Computed values

Task: estimate the HSE06 hybrid DFT result for Cd incorporated on the Al sublattice (CdAl) (site 1 of 2) in AlGa₃N₃As [Cm] (1 in every 4 substituted) (remark: doubtful: it includes the strain energy of another functional's geometry).
Answer: substitution energy 2.78 eV

Q: What does DFT-LDA give for Ge incorporated on the P sublattice (GeP) (site 2 of 5) in Ga₂In₄P₅As [Cm] (1 in every 15 substituted) (remark: doubtful: it includes the strain energy of another functional's geometry)?
A: The substitution energy is 1.45 eV.

Q: What does DFT (PBEsol) give for Na incorporated on the Rb sublattice (NaRb) in In₂TlRbCl₄ [P2/m] (1 in every 4 substituted)?
A: The substitution energy is 0.32 eV.

Q: What does r2SCAN meta-GGA give for As substituting for P in Cd3PI3 [Pm] (1 in 4)?
A: The substitution energy is -0.04 eV.

Task: estimate the DFT (PBEsol) result for Ba incorporated on the Sr sublattice (BaSr) in PtYCa₂Sr [P2/m] (1 in every 6 substituted).
Answer: substitution energy 0.01 eV

Task: estimate the DFT-LDA result for W substituting for Ta in Ba2TiTaO6 [Fm-3m] (1 in 4) (remark: doubtful: it includes the strain energy of another functional's geometry).
Answer: substitution energy 2.53 eV

Task: estimate the HSE06 hybrid DFT result for S substituting for P in Ti4CP2N [P-3m1] (1 in 8).
Answer: substitution energy -0.99 eV

Q: What does DFT (PBEsol) give for Sc substituting for Ti (11-fold site) in TiMnGe [Ima2] (1 in 12)?
A: The substitution energy is 0.25 eV.